When the (11-20) facet of AuCuSn2 in P-6m2 (6.5 Å thin film) is calculated with GGA-PBE, the average distance from each atom to its closest neighbor is 2.628 Å, the vertical distance between the film's topmost and bottommost nuclei is 4.474 Å and the shortest interatomic distance d_min is 2.384 Å.
When the (0001) surface of alpha-quartz SiO2 in P3221 (9.1 Å film) is calculated with GGA-PBEsol, the average distance from each atom to its closest neighbor is 1.593 Å, the vertical distance between the film's topmost and bottommost nuclei is 8.165 Å and the shortest interatomic distance d_min is 1.520 Å.
We ran GGA-PBE on a (100) thin film of MnAlGe (manganese aluminum germanide) (around 10 angstroms thick, outermost manganese swapped out for sodium) and found that its average distance from each atom to its closest neighbor is 2.587 Å, its geometric thickness (center to center of the outermost atoms) is 10.87 Å and its distance from a substituted site to the nearest host atom in the film is 2.911 Å.
When the (100) surface of CsMnP in P4/nmm (3.8 Å film) is calculated with GGA-PBEsol, the average distance from each atom to its closest neighbor is 2.595 Å, the vertical distance between the film's topmost and bottommost nuclei is 2.363 Å and the shortest interatomic distance d_min is 2.203 Å.
We ran GGA-PBEsol on the (001) facet of Cr3S4-type tricobalt tetraselenide (10.6 Å thin film) and found that its average distance from each atom to its closest neighbor is 2.270 Å, its vertical distance between the film's topmost and bottommost nuclei is 9.826 Å and its shortest interatomic distance d_min is 2.216 Å.
We ran GGA-PBE on the (110) facet of VB (vanadium monoboride) in Fm-3m (9.1 Å thin film) and found that its average distance from each atom to its closest neighbor is 2.105 Å, its vertical distance between the film's topmost and bottommost nuclei is 7.701 Å and its shortest interatomic distance d_min is 2.040 Å.
We ran LDA on the (001) facet of rutile (titanium dioxide) (11.7 Å thin film) and found that its average distance from each atom to its closest neighbor is 1.802 Å, its vertical distance between the film's topmost and bottommost nuclei is 10.39 Å and its shortest interatomic distance d_min is 1.762 Å.
We ran GGA-PBEsol on a (001) thin film of RbBr (rubidium bromide) (around 10 angstroms thick, outermost rubidium swapped out for cesium) and found that its average distance from each atom to its closest neighbor is 3.422 Å, its geometric thickness (center to center of the outermost atoms) is 7.098 Å and its distance from a substituted site to the nearest host atom in the film is 3.423 Å.